A Ga atom (bonded to 4 O; 3.33 Å from the defect) at interstitial H (charge -1; as a hydroxyl; nearest metals Ga at 2.4 Å, In at 2.5 Å, In at 2.8 Å, In at 3.2 Å and Zn at 3.3 Å) in InGaZnO4 (amorphous, quench rate = 3 K/ps) was studied in HSE06 on r²SCAN geometries (remark: such values missed their lab check; a learned potential made the glass; it may ionize in a larger cell; metals trap two of the electrons, and in HSE06 such forms are almost never as stable as charge +1; includes a lasting rearrangement of the glass), where its C_Q(⁷¹Ga) equals -20.7 MHz.